Calculated properties

Formula, Symmetry, System, Method, Theoretical energy gap [eV], experiment
NbO₂ (niobium dioxide), "I4/mmm, tetragonal", -, r²SCANh, 1.21, NbO2 (I41/a): band gap = 0.88 eV
Li₃Be₂(PO₄)F₄, "R3, rhombohedral", -, an optimally tuned hybrid, 10.91, -
Cr₂ZnGe, "P2₁, monoclinic", non-spin-polarized, DFT (r2SCAN), 0.00, -
Y2SbO5, P-1, -, r²SCAN+rVV10, 1.88, -
Cs₂Cu₂TiTe₄, "C222, orthorhombic", -, DFT (r2SCAN), 1.18, -
Cr₂VO₆, "Cm, monoclinic", -, r²SCAN+U, 0.00, -
Cu₆W₄O₁₅, "C2/m, monoclinic", -, hybrid DFT (HSE06), 1.32, -
Th₂Fe₂In, "Immm, orthorhombic", -, DFT (r2SCAN), 0.00, -
Sn₂Ge, "P4₂/ncm, tetragonal", -, DFT (r2SCAN), 0.55, -
Pb₂Ta₂O₇ (lead pyrotantalate), "Cmc2₁, orthorhombic", -, DFT (r2SCAN), 3.19, -
Nb₂V₄O₉, "P3₁, trigonal", -, hybrid DFT (HSE06), 1.05, -
W₉Se₁₃S₁₇, "P1, triclinic", -, G0W0 with spin-orbit coupling, 2.10, -
LiCuO₂, "Fd-3m, cubic", -, hybrid DFT (HSE06), 2.10, -
Fe₂P₃O₁₀Cl, "Pmn2₁, orthorhombic", -, DFT (r2SCAN), 2.10, -
SrAg2F4, I4/mmm, -, hybrid DFT (HSE06), 2.08, -
Mg₂(CH₂O₂N)(BO₃), "C2, monoclinic", -, hybrid DFT (HSE06), 6.53, -
BaLaCu₂O₄, "Pmma, orthorhombic", -, hybrid DFT (HSE06), 3.03, -
Mo4Ir5Ge, Pmma, -, DFT (r2SCAN), 0.00, -
CuFeVO5, Pnnm, -, hybrid DFT (HSE06), 3.32, -
TiGeMoS₄, "P3m1, trigonal", -, r²SCAN+rVV10, 0.00, -
KNaAg₂(NO₃)₂F₂, "Imm2, orthorhombic", -, hybrid DFT (HSE06), 3.26, -
TiGeF₆, "P2₁3, cubic", -, hybrid DFT (HSE06), 4.93, -
Na₂SrSnSe₄, "I-42m, tetragonal", -, r²SCAN+rVV10, 2.28, -
V2OCl4, C2/m, -, r²SCAN+U+rVV10, 1.41, -
Sr3PbPoTe3, Pm-3m, -, hybrid DFT (HSE06), 1.86, -
Cs₂SbH, "I4mm, tetragonal", -, hybrid DFT (HSE06), 1.72, -
LiPaUO₆, "C2/m, monoclinic", -, DFT (r2SCAN), 2.05, -
LaCe₂YO₆, "P3m1, trigonal", -, hybrid DFT (HSE06), 2.81, -
K₃NiPt₅, "P-3m1, trigonal", -, DFT (r2SCAN), 0.00, -
zinc-blende LiI, F-43m, -, hybrid DFT (HSE06), 5.41, LiI (Fm-3m): band gap = 5.9 eV
La2Sc3Ni5, Pmm2, -, DFT (r2SCAN), 0.00, -
YSAG (yttrium scandium aluminum garnet), -, -, DFT (r2SCAN), 4.96, "band gap = 6.0 eV (garnet, 298 K)"